r2SCAN predicts that tetragonal Pt$_5$Ag (P4/mmm) has a unit-cell parameter a of 2.781 Å and a c-axis lattice parameter of 12.09 Å.

r2SCAN gives a $\mathrm{Nb_{Hf}}$ center in tetragonal Hf$_2$TiTaN (P4/mmm) (1 out of 12) a unit-cell parameter a of 4.470 Å, a c-axis lattice parameter of 4.092 Å, an average nearest-neighbor distance at the 2-coordinate dopant site of 2.233 Å and a ΔV/V (per-atom volumes) of -0.648 %.